| formula | space group | theory | ρλ along the worst axis [×10⁻¹⁶ Ω m²] |
|---|---|---|---|
| Ag1 Mg3 Rh2 Y3 | P-62m | r²SCAN | 31.5 |